Simulation summary

CsTlHfF6 in P312 / r2SCAN (remark: without LO-TO splitting) / highest Γ-point phonon frequency: 576 1/cm
Mg3Hf2TiIr3Ga3 in Imm2, +2.4% (001) biaxial strain / r2SCAN / ε_s: 35.5
Sc4Sb3Se in Pm-3m / PET-OMAD-S (machine-learned potential) / bulk modulus: 73 GPa
Li2YO6I in R-3 / r2SCAN / volume: 11.6 A^3/atom